First-principles data

monoclinic HfTi3O8 (hafnium titanium oxide) in Cm, No. 8, Nb on the Ti site (site 2 of 3), 1 in 9 | hybrid DFT (HSE06) | calculated widest gap near the Fermi level: 3.705 eV | calculated gap between filled and empty levels: 0.000 eV
monoclinic MgLa2TiO6 (magnesium lanthanum titanium oxide) in C2/m, No. 12, N on the O site (5-fold site), 1 in 18 | r²SCAN+D3(BJ) | calculated widest gap near the Fermi level: 1.912 eV | calculated gap between filled and empty levels: 0.983 eV